DFT results

W₃AlScO₁₂ (P2₁3); r²SCAN; V/N 17.8 Å^3/atom
Ga₁₄InAgO₂₄ (P1); r2SCANh; V/N 10.8 Å^3/atom
Sc₁₆CsTe₂₀ (P-6m2); r2SCAN+rVV10; V/N 31.5 Å^3/atom
In₃Pd₄Ti (Pmmn); r²SCAN; V/N 16.9 Å^3/atom
Zr3TiC4 (R-3m); r²SCAN; V/N 12.3 Å^3/atom
Si₃SbAs₂ (C2/m); r2SCAN+D4; V/N 24.8 Å^3/atom
Zr₃ScC₂ (P-3m1); r²SCAN; V/N 17.4 Å^3/atom
GaBe₂CuS₄ (I-4); HSE; V/N 16.4 Å^3/atom
Zn₇Mg₈BaSi₁₆P₃₂ (P-4); LAK; V/N 20.7 Å^3/atom
Mn₈Ca₇AsTe₈O₄₈ (P1); r2SCAN+U; V/N 12.4 Å^3/atom
La2Ni3CuSb4 (P-4m2); r²SCAN; V/N 20.5 Å^3/atom
IrNb₃B₄ (P-6m2); r²SCAN; V/N 11.1 Å^3/atom